DFT results

* PdSi6 (Cmcm): r2SCAN meta-GGA crystallographic density Dx 3.17 g/cc, energy above the convex hull of competing phases 205 meV atom⁻¹, cohesive energy Ec 4.53 eV/atom, DOS at EF 0.05 per eV per atom
* BaBiSnF7 (P4/nmm): r2SCAN meta-GGA crystallographic density Dx 6.51 g/cc, energy above the convex hull of competing phases 91 meV atom⁻¹, cohesive energy Ec 4.33 eV/atom
* Co2MnAl (Fm-3m): r2SCAN meta-GGA crystallographic density Dx 7.31 g/cc, cohesive energy Ec 4.42 eV/atom, DOS at EF 0.41 per eV per atom
* ScMoO2 (P-1): r2SCAN meta-GGA crystallographic density Dx 5.79 g/cc
* Ca2GaSnN3 (P-1): r2SCAN meta-GGA crystallographic density Dx 4.97 g/cc, energy above the convex hull of competing phases 46 meV atom⁻¹, cohesive energy Ec 4.25 eV/atom
* BaCu2O3 (I41/amd): r2SCAN meta-GGA crystallographic density Dx 6.02 g/cc, energy above the convex hull of competing phases 40 meV atom⁻¹, cohesive energy Ec 4.52 eV/atom
* MgP5PtSc3 (Cm, no. 8): r²SCAN+rVV10 crystallographic density Dx 4.71 g/cc, energy above the convex hull of competing phases 227 meV atom⁻¹, cohesive energy Ec 4.95 eV/atom, DOS at EF 0.04 per eV per atom
* Ca2CoN2Ni (Pmmm, no. 47): DFT (PBEsol) crystallographic density Dx 4.37 g/cc, energy above the convex hull of competing phases 4 meV atom⁻¹, DOS at EF 0.46 per eV per atom
* HoCoFeCl7 (C2/m): r²SCAN+U+rVV10 crystallographic density Dx 3.89 g/cc, energy above the convex hull of competing phases 9 meV atom⁻¹
* BCo2Ni4 (P21/c, no. 14): r2SCAN meta-GGA crystallographic density Dx 8.77 g/cc, energy above the convex hull of competing phases 42 meV atom⁻¹, cohesive energy Ec 5.00 eV/atom, DOS at EF 0.75 per eV per atom
* RbFeO2 (Ima2): r²SCAN+U crystallographic density Dx 4.22 g/cc
* AlOs2Ta (P4/mmm, no. 123): r2SCAN meta-GGA crystallographic density Dx 16.51 g/cc, cohesive energy Ec 7.53 eV/atom, DOS at EF 0.074 per eV per atom
* O4SbV (I41md, no. 109): r²SCAN+U crystallographic density Dx 5.94 g/cc [experimental value: O4SbV (P42/mnm): density = 5980 kg/m³]
* AlO4Ru (Cmmm, no. 65): r2SCAN meta-GGA crystallographic density Dx 5.44 g/cc, cohesive energy Ec 5.51 eV/atom, DOS at EF 0.128 per eV per atom
* AsBaNSn2 (P-1, no. 2): r2SCAN meta-GGA crystallographic density Dx 5.71 g/cc, energy above the convex hull of competing phases 109 meV atom⁻¹, cohesive energy Ec 3.70 eV/atom
* CaCr3O4 (Pm-3n): r²SCAN+U crystallographic density Dx 4.73 g/cc, energy above the convex hull of competing phases 109 meV atom⁻¹